Simulation summary

| formula | space group | system | functional | remark | result |
|---|---|---|---|---|---|
| CaF2-type Ga$_{2}$Pt(100) slab | - | top layer a half layer of Pt, then 2 Ga | DFT-r2SCAN | - | surface energy γ 1.49 J m-2 |
| CoGa$_{4}$Sr(101) slab | Pmma, no. 51 | top layer a half layer of Ga, then Sr | DFT-r2SCAN | - | isotropic surface stress f (tensile positive) 0.8 N/m |
| AsCaFMgO$_{4}$ | C2/c, no. 15 | nitrogen dopant on an oxygen site (NO), site 8f at 0.11 0.22 0.62 | r2SCAN with HSE06 band edges | - | zero-phonon line for electron capture in charge state 0 3.41 eV; structural relaxation energy after a defect of charge 0 captures an electron 1.73 eV; avg. phonon energy (e⁻ capture at q = 0) 55 meV; S (Huang–Rhys, lower bound) for e⁻ capture at q = 0 31.4; classical barrier for nonradiative electron capture in the 0 charge state 0.41 eV; emission peak energy for radiative electron capture in charge state 0 1.68 eV |
| 2H-tungsten diselenide | - | lanthanum dopant on a tungsten site (LaW), in the growth that favours it most | r2SCAN+rVV10 with HSE06 band edges | further charges may be stable | E$_{form}$ at the VBM (q = 0) 5.21 eV; E$_{form}$ at the VBM (q = -1) 5.64 eV; E$_{form}$ at the VBM (q = -2) 6.47 eV |
| IrAu4Zn5 | P4/mmm | (001) surface, ending in half a plane of Zn over Au, Zn, Au, Zn and Ir | DFT-r2SCAN | - | isotropic surface stress f (tensile positive) 2.0 N/m |
| BeHgSe$_{2}$ | Pna2$_{1}$, no. 33 | selenium self-interstitial (Se$_{\mathrm{i}}$) | r2SCAN with HSE06 band edges | - | emission bandwidth at 300 K for electron capture by a center of charge +1 0.34 eV |
| barium antimonate(10$\bar{1}$0) slab | P$\bar{3}$1m, no. 162 | top layer a half layer of BaO$_{2}$, then Sb, from the bulk band edges | DFT-r2SCAN | - | CBM depth below vacuum 3.17 eV |
| Ba$_{3}$F$_{10}$Hf | Cmcm, no. 63 | fluorine self-interstitial (F$_{\mathrm{i}}$) | r2SCAN with HSE06 band edges | - | number of unpaired electrons in the +1 charge state 0.00; number of unpaired electrons in the 0 charge state 1; number of unpaired electrons in the -1 charge state 0.00 |
| chalcopyrite CdSb$_{2}$Sn(001) slab | - | top layer 2 Sb, then CdSn and, on the other side, top layer CdSn, then 2 Sb | r2SCAN+rVV10 | - | mean specific surface energy 0.63 J m-2; mean tensile surface stress averaged over in-plane directions 0.6 N/m |
| Sc4GeTe3 | I4/mmm | (101) surface, ending in ScTe over Te | DFT-r2SCAN | - | electron work function 3.31 eV |
| AsCdPSi | I2$_{1}$2$_{1}$2$_{1}$, no. 24 | neutral arsenic vacancy (VAs), As-rich | DFT-r2SCAN | - | formation energy of the unrelaxed defect 3.27 eV; Δμ$_{tot}$ 1 μ_B |
| O$_{4}$PtSn(211) slab | I4$_{1}$md, no. 109 | top layer O, then Pt, O, O and Sn, from the bulk band edges | DFT-HSE06 | - | CBM depth below vacuum 4.80 eV |